Calculated properties

PBEsol on HSE06 geometries gives an O vacancy with added H (charge +3; 5.1 Å into the amorphous HfO2 from the interface; nearest its centre are H at 0.0 Å, O at 1.0 Å and O at 2.3 Å) in a stack of amorphous HfO2 film on amorphous InGaZn4O7 (remark: atoms' shifts narrowly missed their lab check; one small model of the interface; includes a wider rearrangement of the stack; atoms move off their sites; the passivant doesn't stay bonded at the defect; the defect has rebonded away from its first site) an initial-state O 1s BE with the defect minus that without it, for one atom 3.6 Å from the defect center of 0.51 eV, an initial-state Hf 4f BE with the defect minus that without it, for one atom 3.7 Å from the defect center of 0.41 eV and an initial-state O 1s BE with the defect minus that without it, for one atom 3.8 Å from the defect center of 0.30 eV. PBEsol on HSE06 geometries predicts that interstitial H (charge +1; 5.2 Å into the amorphous HfO2 from the SiO2/HfO2 interface nearest the channel's lower face; nearest its centre are H at 0.0 Å, O at 1.0 Å and O at 2.0 Å) in a stack of HfO2/SiO2 on a (110)-oriented silicon substrate (remark: atoms' shifts narrowly missed their lab check; one small model of the interface; includes a wider rearrangement of the stack) has a defect-induced initial-state O 1s binding-energy shift for one atom 3.5 Å from the defect center (higher-valued of 2 site types at that distance) of 0.04 eV, an initial-state O 1s BE with the defect minus that without it, for one atom 3.7 Å from the defect center of 0.14 eV and an initial-state ΔBE(O 1s) due to the defect (avg. of 2 atoms, 3.8 Å from defect center) of 0.12 eV.